{"compound": "amorphous In-Ga-Zn-O (In:Ga:Zn = 1:4:1)", "system": "O atom (bonded to 2 Ga and 1 Zn at 1.82 to 1.98 Å) (the higher in coupling of 2 such), pristine structure from quench run 3", "method": "LAK on r²SCAN geometries", "remark": "such values missed their lab check; a learned potential made the glass", "¹⁷O quadrupolar coupling constant C_Q [MHz]": 5.09}